Compound; Space group; System; Method; Result
Fe₄Ge; I4/m, no. 87; spiral magnetic structure, 120° turn angle; PBEsol; mean distance to the nearest neighbour 2.437 Å
AlNiAuMn; Pmmm, no. 47; constrained to the MnRhNiAl lattice; PBEsol; "mean distance to the nearest neighbour 2.529 Å; mean distance from the Au site to its 14 nearest neighbours 2.715 Å"
RhAgCs₂Cl₆; Fm3̄m, no. 225; constrained to the Rb₂AgRhCl₆ lattice; HSE06; "mean distance to the nearest neighbour 2.633 Å; mean distance from the Cs site to its 12 nearest neighbours 3.582 Å"
Na₂SrS₂; I4/mmm, no. 139; constrained to the SrAg₂S₂ lattice; PBEsol; "mean distance to the nearest neighbour 2.747 Å; mean distance from the Na site to its 8 nearest neighbours 2.705 Å"
BiNiPbF; P4/nmm, no. 129; +1.5% strain along the [001] axis, no transverse cell relaxation; PBEsol; "mean distance to the nearest neighbour 2.563 Å; shortest distance from Pb to its first shell of neighbours 2.526 Å; longest distance from Pb to its first shell of neighbours 2.526 Å"
Cu₂Pd₆B; Fm3̄m, no. 225; constrained to the Pd₆Ag₂B lattice; r2SCAN; "mean distance to the nearest neighbour 2.245 Å; mean distance from the Cu site to its 12 nearest neighbours 2.866 Å"
TiRh3; Pm-3m; +3.6% shear strain between [110] and [001]; r2SCAN; "mean distance to the nearest neighbour 2.670 Å; shortest distance from Rh to its first shell of neighbours 2.670 Å; longest distance from Rh to its first shell of neighbours 2.739 Å"
Bi-IV; Cmce; +4.5% uniaxial strain along [001], other dimensions held; PBEsol; "mean distance to the nearest neighbour 3.322 Å; shortest distance from Bi to its first shell of neighbours 3.267 Å; longest distance from Bi to its first shell of neighbours 3.741 Å"
SeO₂Br₂; P4/mmm, no. 123; constrained to the TeO₂Br₂ lattice; r2SCAN; "mean distance to the nearest neighbour 2.096 Å; mean distance from the Se site to its 4 nearest neighbours 1.917 Å"
orthorhombic lanthanum tantalate; -; strained +2.25% in shear between [001] and [100]; HSE06; "mean distance to the nearest neighbour 2.019 Å; shortest distance from O to its first shell of neighbours 1.901 Å; longest distance from O to its first shell of neighbours 2.080 Å"
CoTa₂; I4/mcm, no. 140; +1.6% strain along the [001] axis, no transverse cell relaxation; r2SCAN; "mean distance to the nearest neighbour 2.579 Å; shortest distance from Ta to its first shell of neighbours 2.606 Å; longest distance from Ta to its first shell of neighbours 3.225 Å"
Y2Mn2Ga2B; C2/m; +1% biaxial strain in the (100) plane, other dimensions held; r2SCAN; "mean distance to the nearest neighbour 2.299 Å; shortest distance from Ga to its first shell of neighbours 2.457 Å; longest distance from Ga to its first shell of neighbours 2.604 Å"
Ga₂B₂P₃Sb; R3m, no. 160; constrained to the Al₂B₂P₃Sb lattice; r2SCAN; "mean distance to the nearest neighbour 2.127 Å; mean distance from the Ga site to its first shell of neighbours 2.308 Å"
Mo₂W₄Nb; Cm, no. 8; (001) plane strained biaxially by +3%, remaining dimensions unchanged; r2SCAN; "mean distance to the nearest neighbour 2.754 Å; shortest distance from W to its first shell of neighbours 2.754 Å; longest distance from W to its first shell of neighbours 3.324 Å"
Sc₅PSe₄; I4/m, no. 87; +1.6% strain along the [100] axis, no transverse cell relaxation; r2SCAN; "mean distance to the nearest neighbour 2.624 Å; shortest distance from Sc to its first shell of neighbours 2.525 Å; longest distance from Sc to its first shell of neighbours 2.972 Å"
Si5GeC4; Imm2; +2% uniaxial strain along [100], other dimensions held; r2SCAN; "mean distance to the nearest neighbour 1.951 Å; shortest distance from C to its first shell of neighbours 1.896 Å; longest distance from C to its first shell of neighbours 1.956 Å"